{"compound": "rutile SnO2", "method": "DFT-LDA", "theoretical minimum vertical band gap [eV]": 1.296, "expt.": "band gap = 3.7 eV (rutile, 0 K)"}
{"compound": "rhombohedral Bi2Se3", "space_group": "R-3m, rhombohedral", "system": "-1.5% [0001] uniaxial strain", "method": "r²SCAN+D3(BJ)", "elastic strain energy [meV/atom]": 0.625, "uniaxial stress (+ tensile, − compressive) [GPa]": -0.464}
{"compound": "CaBi2ZrO6", "space_group": "R3, rhombohedral", "method": "r²SCAN+D3(BJ)", "formation energy per atom [eV/atom]": -2.4}
{"compound": "CaPtCu2", "space_group": "R3m, rhombohedral", "method": "SOGGA", "DOS within ~0.2 eV of EF [states/eV per atom]": 0.371, "avg. Fermi velocity vF [10⁵ m/s]": 6.380}
{"compound": "Sr2TeH2", "space_group": "I4/mmm, tetragonal", "method": "DFT (r2SCAN)", "remark": "doubtful", "electron band mass [m0]": 0.42}
{"compound": "Mo3WO12", "space_group": "Cm, monoclinic", "method": "r²SCAN+SOC", "mean atomic volume [Å³/atom]": 14}
{"compound": "InAl5P6", "space_group": "R3", "system": "on the lattice of InGa5P6", "method": "hybrid DFT (HSE06)", "theoretical band gap [eV]": 2.6}
{"compound": "Cu2Ga2S5", "space_group": "P-3m1, trigonal", "method": "DFT-LDA", "remark": "doubtful: it includes the strain energy of another functional's geometry", "formation energy per atom [eV/atom]": -0.5}
{"compound": "Ni2CuGa", "space_group": "P4/mmm, tetragonal", "method": "OFR2", "mean atomic volume [Å³/atom]": 11}
{"compound": "K3P", "space_group": "P63/mmc, hexagonal", "system": "under biaxial strain of +1.2% in the (0001) plane", "method": "vdW-DF-cx", "mean atomic volume [Å³/atom]": 35}
{"compound": "InAl3P2SbAs", "space_group": "Amm2, orthorhombic", "method": "PET-MAD-S 1.6 (machine-learned potential)", "lowest zone-center optical phonon frequency (negative if imaginary) [1/cm]": 41.67}
{"compound": "VZrS3Se", "space_group": "Cm, monoclinic", "method": "r²SCAN+D3(BJ)", "crystal density [g cm⁻³]": 4.199, "nearest-neighbor distance averaged over all atoms [Å]": 2.433, "cell parameter a [Å]": 13.13, "b-axis length [Å]": 3.532, "lattice parameter c [Å]": 6.078, "β angle of the conventional unit cell [degrees]": 117.0}
{"compound": "CdSnPAs", "space_group": "I212121, orthorhombic", "method": "DFT (r2SCAN)", "lowest zone-center optical phonon frequency (negative if imaginary) [1/cm]": 51.12, "mean κ_lat (T = 300 K) [W/m-K]": 11.97, "average κL at 300 K (isotopically pure) [W/m-K]": 12.28}
{"compound": "Pd4Ag", "space_group": "C2/m, monoclinic", "method": "PBEsol+SOC", "DOS within ~0.4 eV of EF [states/eV per atom]": 1.458}
{"compound": "Ni5Pd3Ag2", "space_group": "C2, monoclinic", "method": "hybrid DFT (HSE06)", "remark": "doubtful: the cell isn't fully relaxed", "net spin moment [μB per atom]": 0.5}
{"compound": "ScZr2Ga6", "space_group": "P6/mmm, hexagonal", "method": "optB88-vdW", "remark": "doubtful: it includes the strain energy of another functional's geometry", "formation energy per atom [eV/atom]": -0.4}
{"compound": "Cd3Be4S6Se", "space_group": "R3m, rhombohedral", "method": "DFT (PBEsol)", "electron band mass [m0]": 0.24}
{"compound": "Sn3Si7", "space_group": "I-4m2, tetragonal", "system": "+1.5% [110] uniaxial strain", "method": "DFT (r2SCAN)", "remark": "without LO-TO splitting", "top zone-centre optical mode [1/cm]": 460}
{"compound": "Mo2IrRh", "space_group": "P4/mmm, tetragonal", "system": "under biaxial strain of +2.4% in the (001) plane", "method": "DFT (r2SCAN)", "cell parameter a [Å]": 3.970, "lattice parameter c [Å]": 3.821, "crystal density [g cm⁻³]": 13.43, "nearest-neighbor distance averaged over all atoms [Å]": 2.755, "shortest center-to-vertex distance in the Mo coordination polyhedron [Å]": 2.755, "distance from molybdenum to the furthest atom in its first coordination sphere [Å]": 2.807}
{"compound": "Ru2Pt", "space_group": "Immm, orthorhombic", "method": "hybrid DFT (HSE06)", "remark": "without LO-TO splitting", "top zone-centre optical mode [1/cm]": 213}
{"compound": "WSn2", "space_group": "I4/mcm, tetragonal", "method": "hybrid DFT (HSE06)", "theoretical band gap [eV]": 0.0}
{"compound": "ErMnIr4", "space_group": "F-43m, cubic", "method": "DFT (PBEsol)", "remark": "not the ground state", "DOS within ~0.2 eV of EF [states/eV per atom]": 1.805, "spin polarization ratio near the Fermi energy [%]": -52.86, "maximum site-projected spin moment [μB]": 4.161}
{"compound": "CaPd2Sn", "space_group": "C2/m, monoclinic", "method": "HISS", "theoretical band gap [eV]": 0.0}
{"compound": "Sn4SSe2Te", "space_group": "Pmm2, orthorhombic", "method": "DFT (r2SCAN)", "ω_max(Γ) of the simulation cell [1/cm]": 202.3}
{"compound": "MgTi2Ir3", "space_group": "P4/mmm, tetragonal", "method": "DFT (PBEsol)", "(ρλ)_ab [10⁻¹⁶ Ω m²]": 20.14, "c-axis resistivity–mean free path product [10⁻¹⁶ Ω m²]": 6.350, "ν (Hill average)": 0.286, "longitudinal wave velocity of the polycrystalline aggregate [km/s]": 4.821, "transverse elastic wave velocity in the polycrystal [km/s]": 2.638, "Debye temperature from elastic constants [K]": 356.8}
{"compound": "NaLiHgSiSe4", "space_group": "I-4, tetragonal", "method": "DFT (PBEsol)", "longitudinal wave velocity of the polycrystalline aggregate [km/s]": 3.123, "transverse elastic wave velocity in the polycrystal [km/s]": 1.304, "Debye temperature from elastic constants [K]": 148.9}
{"compound": "Sc4Al3GaO12", "space_group": "P-1, triclinic", "method": "MACE-MPA-0 (machine-learned potential)", "formation energy per atom [eV/atom]": -3.3}
{"compound": "KTe", "space_group": "Pbam, orthorhombic", "system": "under biaxial strain of -0.8% in the (001) plane", "method": "DD-PBE0", "theoretical band gap [eV]": 1.7}
{"compound": "La2W4SiGe3C2", "space_group": "I4mm, tetragonal", "method": "DFT (PBEsol)", "mean atomic volume [Å³/atom]": 16}
{"compound": "ZnIn2SnP4", "space_group": "I-42m, tetragonal", "method": "DFT (r2SCAN)", "hole effective mass (harmonic mean over directions) [m0]": 0.184}
{"compound": "Ag2CdSe4", "space_group": "I41/a, tetragonal", "method": "DFT (PBEsol)", "remark": "without LO-TO splitting", "top zone-centre optical mode [1/cm]": 243}
{"compound": "WTa2S2Se4", "space_group": "Cm, monoclinic", "method": "rVV10", "B0 [GPa]": 51}